Computed values

compound  space group  case  functional  result
InGaAl2O6  R3  -  MACE-MPA-0+D3(BJ) (machine-learned potential)  shear modulus (Hill average) 100.8 GPa; Young's modulus (Hill average) 260.3 GPa; elastic constant C11 376.1 GPa; elastic constant C12 158.4 GPa; elastic constant C13 118.9 GPa; elastic constant C33 332.0 GPa
Al2 As3 Ga1  P3m1, no. 156  constrained to the GaAl2P3 lattice  DFT-PBEsol  shear modulus (Hill average) 40.15 GPa; Young's modulus (Hill average) 107.9 GPa; elastic constant C11 178.8 GPa; elastic constant C12 88.16 GPa; elastic constant C13 78.08 GPa
WO3  P4/nmm  -  PET-MAD-S 1.6 (machine-learned potential)  shear modulus (Hill average) 85.61 GPa; Young's modulus (Hill average) 215.0 GPa; energy relative to the P6/mmm structure -31.42 meV/atom; Poisson's ratio (Hill average) 0.256; longitudinal speed of sound in a polycrystal 6.133 km/s; transverse speed of sound in a polycrystal 3.515 km/s
N8 Si3 Zr3  R3, no. 146  -  PET-OMAD-S (machine-learned potential)  shear modulus (Hill average) 75.69 GPa; Young's modulus (Hill average) 195.7 GPa; elastic constant C11 253.9 GPa; elastic constant C12 110.8 GPa; elastic constant C13 88.15 GPa; elastic constant C33 338.4 GPa
ordered Sn0.25Si0.75O2  C2, no. 5  -  rigid-ion Morse (force field)  shear modulus (Hill average) 21.68 GPa; Young's modulus (Hill average) 37.70 GPa; Poisson's ratio (Hill average) -0.131; longitudinal speed of sound in a polycrystal 3.541 km/s; transverse speed of sound in a polycrystal 2.645 km/s; elastic Debye temperature 344.9 K
ordered SrBr0.5I1.5  P3m1, no. 156  -  SevenNet-l3i5+D3(BJ) (machine-learned potential)  shear modulus (Hill average) 5.48 GPa; Young's modulus (Hill average) 14.34 GPa; elastic constant C11 24.69 GPa; elastic constant C12 10.32 GPa; elastic constant C13 8.75 GPa; elastic constant C33 13.26 GPa
TaWMo2  P2/m  -  EAM (force field)  shear modulus (Hill average) 115.1 GPa; Young's modulus (Hill average) 301.1 GPa; Poisson's ratio (Hill average) 0.308; longitudinal speed of sound in a polycrystal 5.394 km/s; transverse speed of sound in a polycrystal 2.843 km/s; elastic Debye temperature 373.8 K
Al1 N6 Sc5  P2/m, no. 10  -  SevenNet-l3i5+D3(BJ) (machine-learned potential)  shear modulus (Hill average) 137.6 GPa; Young's modulus (Hill average) 340.7 GPa